Calculated properties

r²SCAN gives Al at the coincidence boundary between Ir (111) and Ti (0001) (most open Ir site substituted, 1 solute/1.02 nm², supercell of 16:13 surface cells, relative rotation 13.9°, strain in Ti 2.7% and 2.7%) (remark: not checked against measurements; an idealized interface, with no sites tried inside the Ti; the interface's composition is only metastable; a lower structure may exist) a dopant or impurity segregation energy, bulk Ir substitutional site as zero (negative if trapped) of 0.86 eV.
GGA-PBEsol gives zinc solute at the Σ7 CSL symmetric tilt boundary (321)[-111] in fcc iridium (Γ = 1/0.83 atoms/nm²) (remark: the same calculation in r2SCAN missed its lab check) an impurity segregation energy from substitutional solution in bulk iridium, energetically most favourable site (negative if bound) of -0.20 eV.
r²SCAN predicts that interfacial S in the Ir(111)/Ta-TaN(0001) coincidence interface (Ta-terminated TaN, WC structure type) (Ir-site substitutional solute 0.4 Å off the interface plane, 1 solute per 1.02 nm², 16:13 surface-cell ratio, 13.9° in-plane rotation, TaN under 2.7% and 2.7% strain) (remark: not checked against measurements; an idealized interface, with no sites tried inside the TaN; the solute relaxes over 1 Å off that site) has a dopant or impurity segregation energy, bulk Ir substitutional site as zero (negative if trapped) of -1.31 eV.